Calculated properties

InGaAlAs3 (space group P3m1) was studied in r2SCAN meta-GGA, where its formation energy from the elements equals -0.46 eV per atom.

Sc2Al (space group P63/mmc) was studied in DFT (PBEsol), where its formation energy from the elements equals -0.35 eV per atom.

WSiC2 (space group P3m1) (+2.25% biaxial strain in the (0001) plane) was studied in DFT (PBEsol), where its theoretical VBM–CBM gap equals 0.00 eV.

Within r2SCAN+D3(BJ), O (space group P3221) is found to have a cell volume per atom of 11.6 Å^3/atom.

KLaTi2O6 (space group P4/mmm) (-1.5% uniaxial strain along [100]) was studied in DFT-LDA, where its cell volume per atom equals 11.4 Å^3/atom.

Mg7 Pb1 Se6 Te2 (space group Amm2) (+2.4% uniaxial deformation along [001]) was studied in PET-MAD-S 1.6 (machine-learned potential), where its cell volume per atom equals 29.6 Å^3/atom.

ordered Ta₀.₄Nb₀.₆As (space group C2/m) was studied in r2SCAN meta-GGA, where its cell volume per atom equals 18.8 Å^3/atom.

ordered Hf₀.₅Ti₀.₅IrSi₂ (space group Pm) (6 GPa) was studied in r2SCAN meta-GGA, where its cell volume per atom equals 14.2 Å^3/atom.